First-principles data

| formula | symmetry | system | functional | remark | result |
|---|---|---|---|---|---|
| trigonal Ta2NbMoP4 | P3m1, #156 | - | PET-OMat-S (machine-learned potential) | - | formation energy -0.9 eV per atom |
| LaYAl2O6 | I-42m | - | AM05 | doubtful: it includes the strain energy of another functional's geometry | formation energy -3.2 eV per atom |
| rhombohedral KLiTa2O6 | R3, #146 | ε_biax = +2.4% in the (0001) plane, all other strains zero | rev-vdW-DF2 | - | directional harmonic mean hole mass ⟨1/mh*⟩⁻¹ 1.617 m₀ |
| monoclinic Na3Mn6O13 | C2/m, #12 | - | PBE+U | - | calculated band gap on the k-point mesh, which may exceed the true gap (0 if below 0.1 eV) 0.00 eV |
| minrecordite (CaZnC2O6) | - | - | PBEsol | - | average volume per atom 11 A^3/atom |
| trigonal In4TeSeS2 | P3m1, #156 | ε_biax = -1.5% in the (0001) plane | MACE-MPA-0+D3(BJ) (machine-learned potential) | - | energy relative to the unstrained structure 3.383 meV per atom; mean in-plane normal stress in the tension-positive convention -1.251 GPa |
| tetragonal CuMn2O3 | I4/mmm, #139 | - | SevenNet-0 (machine-learned potential) | - | G_VRH 33.16 GPa; modulus of elasticity (Hill average) 92.25 GPa; c11 242.8 GPa; c12 115.7 GPa; c13 132.7 GPa; c33 129.4 GPa |
| trigonal Cu2ScGaO4 | P-3m1, #164 | - | PBE+U | without LO-TO splitting | top zone-centre optical mode 707 cm^-1 |
| AsSbSTe2 | - | two-dimensional (2D) nanosheet, both in-plane lattice constants changed by +1.6% | LDA | doubtful | VBM depth below vacuum 6.0 eV |
| trigonal Na5MnSbO6 | P-31c, #163 | - | PBE+U | - | largest single-site spin moment (m_max) 4.620 Bohr magnetons |
| hexagonal Lu2MoN2O2 | P-6m2, #187 | pressure: 2.5 GPa | PBE | - | average volume per atom 13 A^3/atom |
| LuVMn6O12 | C2/m | - | PBE+U | - | a-axis length 10.81 Å; b-axis length 7.161 Å; lattice parameter c 7.709 Å; angle β between the conventional lattice vectors a and c 134.0 deg |
| CaCl2-type calcium bromide | Pnnm, #58 | -1% axial strain in the [010] direction | PBEsol | - | CBM effective mass 0.78 m₀ |
| L12 ScIr3 | Pm-3m | - | PBE | - | average DOS within approximately ±0.2 eV of the Fermi level 1.050 states/eV per atom; G_VRH 118.3 GPa; modulus of elasticity (Hill average) 305.7 GPa; c11 335.9 GPa; c12 199.6 GPa; c44 171.1 GPa |
| In2GaAl3S9 | - | sheet | PBE | doubtful | conduction band minimum below the vacuum level 5.5 eV |
| rhombohedral CdTiN2 | R-3m, #166 | ε_biax = +1.6% in the (0001) plane | RPBE | - | calculated direct band gap 1.131 eV |